At the rev-vdW-DF2 level, Ge₃Sn₂C₃ (No. 156) shows a mean density of states in a window of roughly ±0.2 eV centred on E_F of 0.316 states/eV per atom.

At the AM05 level, Zr₂HF (No. 115) (at 6 GPa) shows a mean density of states in a window of roughly ±0.2 eV centred on E_F of 0.430 states/eV per atom and an average Fermi velocity of 3.382 10⁵ m/s.